| crystal | space group | case | theory | remark | surface energy [J/m2] |
|---|---|---|---|---|---|
| orthorhombic LiO2 (lithium oxide) | Cccm, no. 66 | (110) surface plane | r²SCAN | may be polar | 0.41 |
| orthorhombic Ti3BO (132) | Cmcm, no. 63 | - | GGA-PBEsol | - | 2.45 |
| Ti3Mo13 | Amm2 | (111) surface | r²SCAN | - | 2.86 |
| cubic Bi3Ni3O11 (bismuth nickel oxide) | Pn-3, no. 201 | (111) surface plane | r²SCAN | - | 0.97 |
| rhombohedral intermetallic Fe3Co4 (14-50) | R-3, no. 148 | - | r²SCAN | - | 2.59 |
| rhombohedral Cs4MnCl6 (cesium manganese chloride) | R-3c, no. 167 | (10-11) surface plane | r²SCAN+U+rVV10 | - | 0.27 |
| tetragonal Cd3Cr8GeS16 (103) | P-4m2, no. 115 | - | r²SCAN | may be polar | 0.78 |
| cubic FeN (iron nitride) | F-43m, no. 216 | (111) surface plane | r²SCAN | may be polar | 1.68 |